Calculated properties

r2SCAN + spin-orbit coupling run on Ag1 In1 Se1 Te1 [Cc, monoclinic] finished: valence split off energy = 0.43 eV, valence spin splitting = 11 meV, valence spin splitting coefficient α = 0.71 eV Å, conduction spin splitting = 10 meV, conduction spin splitting coefficient α = 0.87 eV Å
HSE06 run on O1 Rb2 S2 Zn2 [C2/m, monoclinic] finished: calculated least direct gap = 3.58 eV, calculated band gap with spin-orbit coupling = 3.57 eV
r2SCAN+rVV10 shifted to the HSE06 gap run on K2NaLuP2 [Ibam] finished: calculated onset above band gap = 0.58 eV, onset of direct absorption at 10 per μm = 3.09 eV, direct absorption at 589 nm = 0.00 per μm, efficiency of an ideal solar cell 0.5 μm thick by direct absorption = 8.0 %
r2SCAN+rVV10 run on La5P4F [I4] finished: formation energy = -2.05 eV/atom
r2SCAN run on Ca2 Hf1 O6 Rh1 [P21/c, monoclinic] finished: formation energy = -2.75 eV/atom
r2SCAN shifted to the HSE06 gap run on Ba3 N6 Si2 Sr2 [C2/c, monoclinic] finished: refractive index at 589 nm (perpendicular to the ab plane) = 2.38, refractive index at 589 nm (along a) = 2.45, refractive index at 589 nm (along b) = 2.45
r2SCAN shifted to the HSE06 gap run on I1 Mo1 Se1 [F-43m, cubic] finished: direct absorption at 589 nm = 1.8 per μm, efficiency of an ideal solar cell 0.5 μm thick by direct absorption = 18.8 %
r2SCAN run on Pd1 Si1 Y2 [Amm2, orthorhombic] finished: colour CIELAB (L*) = 76, colour CIELAB (a*) = -4, colour CIELAB (b*) = 6, colour CIELAB (C*) = 7
r2SCAN run on At1 Au1 [C2/m, monoclinic] finished: r2SCAN gap without the coupling = 0.66 eV
r2SCAN+U run on K2 Np3 O12 Pt1 [R-3m, rhombohedral] finished: field gradient Vzz (K) = -0.057 ×10²¹ V/m², field gradient's asymmetry (K) = 0.02, quadrupole coupling size (K) = 0.083 MHz, highest NQR line (K) = 0.041 MHz
r2SCAN run on YMgAl4 [P-3m1] finished: reflectance (450 nm) = 70 %, reflectance (550 nm) = 67 %, reflectance (633 nm) = 65 %, reflectance (650 nm) = 66 %
r2SCAN run on La3 Ni7 Pd2 [R-3m, rhombohedral] finished: states at the Fermi level = 0.73 per eV per atom
r2SCAN run on Ba1 Ge2 Rh2 [I4/mmm, tetragonal] finished: states at the Fermi level = 0.22 per eV per atom
r2SCAN run on Au1 Na4 Tl1 [Fmmm, orthorhombic] finished: states at Fermi level with spin-orbit coupling = 0.28 per eV per atom
r2SCAN+U+rVV10 run on TiCl3 (titanium(III) chloride) [C2/m, monoclinic] finished: electrons per atom (filled shells, Ti 3d) = 2.4, band centre from the valence band top (filled shells, Ti 3d) = -2.54 eV, electrons per atom (filled shells, Cl 3p) = 5.4, band centre from the valence band top (filled shells, Cl 3p) = -3.22 eV
r2SCAN+U+rVV10 run on Ag2 Cl6 Cu1 [P21/c, monoclinic] finished: nearest neighbours (Cu–Cl) = 2.27 Å, nearest neighbours (Ag–Cl) = 2.41 Å
r2SCAN run on MoCrRuPt [Pmmm] finished: interband ε2 (0.5 eV) = 65, interband ε2 (0.75 eV) = 37, interband ε2 (1 eV) = 39, interband ε2 (1.25 eV) = 43, interband ε2 (1.5 eV) = 43, interband ε2 (2 eV) = 43
r2SCAN run on Al1 La3 Ru3 [Cmcm, orthorhombic] finished: volume = 22.5 Å³/atom
r2SCAN+rVV10 run on C12H11N5O [P21, monoclinic] finished: energy above hull = 294 meV/atom, cohesive energy = 4.99 eV/atom, density = 1.45 g/cm³
r2SCAN run on BaSrCmNbO6 [P-1, triclinic] finished: formation energy = -3.26 eV/atom
r2SCAN run on Ac1 Cu2 F8 Na1 [I422, tetragonal] finished: hole mass (in the ab plane) = 43 m_e
r2SCAN run on Al5 La2 Ni4 [Fmmm, orthorhombic] finished: wavelength (dip in reflectance) = 670 nm, reflectance (dip in reflectance) = 49 %
HSE06 run on olivine MgNiSiO4 finished: sizes of the largest moments within atomic spheres (Ni) = 1.71 μB
r2SCAN+rVV10 run on C10H17NO6 [P21, monoclinic] finished: nearest neighbours (H–O) = 0.98 Å, nearest neighbours (H–N) = 1.02 Å, nearest neighbours (C–H) = 1.09 Å, nearest neighbours (C–O) = 1.24 Å
r2SCAN run on Bi1 C2 Sc4 Si1 [P-6m2, hexagonal] finished: states at the Fermi level per eV per atom of its element (Sc 3d) = 0.41, states at the Fermi level per eV per atom of its element (Si 3p) = 0.33, states at the Fermi level per eV per atom of its element (C 2p) = 0.015, states at the Fermi level per eV per atom of its element (Bi 6s) = 0.016, states at the Fermi level per eV per atom of its element (Bi 6p) = 0.31
HSE06 run on Ca1 Mn1 P2 [P4/nmm, tetragonal] finished: calculated band gap = 0.00 eV
r2SCAN shifted to the HSE06 gap run on Br1 Ca1 O2 Tl1 [P21/m, monoclinic] finished: refractive index at long wavelengths = 1.92, electronic permittivity = 3.69, refractive index at 589 nm = 1.99, birefringence at long wavelengths = 0.173, birefringence at 589 nm = 0.193, Abbe number = 16
r2SCAN+rVV10 run on SbSBr (antimony sulfobromide) [Pnma, orthorhombic] finished: bulk modulus = 24 GPa
r2SCAN+rVV10 run on Ce1 Er2 Rb3 S6 [C2/m, monoclinic] finished: volume = 27.4 Å³/atom
HSE06 run on Rb3La2YS6 [C2/m] finished: calculated least direct gap = 3.61 eV, calculated band gap with spin-orbit coupling = 3.36 eV
r2SCAN + spin-orbit coupling run on Au1 S2 Sc1 [C2/c, monoclinic] finished: valence spin splitting = 0.00 meV, valence spin splitting coefficient α = 0.00 eV Å, conduction spin splitting = 0.00 meV, conduction spin splitting coefficient α = 0.00 eV Å
r2SCAN run on Al1 Ni2 Tb2 [Immm, orthorhombic] finished: unscreened plasma energy of free electrons = 3.89 eV, least unscreened plasma energy over polarisations = 2.89 eV, lowest plasmon = 14.39 eV, plasmonic quality −ε1/ε2 at 633 nm = 0.07, sunlight absorbed by an opaque piece = 39 %, daylight through a 10 nm film = 24 %